AuNi₂Pd₉ (P4/mmm)
functional: r2SCAN
remark: doubtful
volume: 14.6 Å³/atom

EuAgTeF (P4/nmm)
functional: r2SCAN
calculated band gap: 0.37 eV

Cd₃SnSe₄ (P2/c)
functional: OFR2
density of states within about 0.4 eV of the Fermi level: 0.085 states/eV per atom

TaNbO5 (Pm), +1.6% biaxial strain in the (001) plane
functional: LDA
remark: doubtful
hole mass (harmonic mean over directions): 2.085 m_e

LiCa (Pm-3m)
functional: RPA@r²SCAN
energy of formation: 0.01 eV/atom

Pt₃CdMgSi (R3m)
functional: PET-OMAD-S (machine-learned potential)
shear modulus (Hill average): 66.24 GPa
Young's modulus (Hill average): 175.3 GPa
elastic constant C11: 272.2 GPa
elastic constant C12: 120.1 GPa
elastic constant C13: 98.93 GPa
elastic constant C33: 308.8 GPa

Pd₅YSe (P4/mmm)
functional: BEEF-vdW
calculated band gap: 0.00 eV

K₂LuCeF₈ (P4/mmm)
functional: BEEF-vdW
remark: doubtful: it includes the strain energy of another functional's geometry
energy of formation: -3.73 eV/atom